[AFQMC on the volume (against r2SCAN)] calcite-type AlBO3: relative change in cell volume on going from DFT to auxiliary-field QMC = 0.4 %
[r2SCAN+U+rVV10] Ni2O3Pd (P-3m1): magnetic moment = 0.0 μB per atom
[r2SCAN+rVV10] BFO (Pca21), spin polarization neglected: cell volume per atom = 9 Å^3/atom
[r2SCAN] Ag2CdFe2S5 (Cmc21): ΔHf = -0.5 eV per atom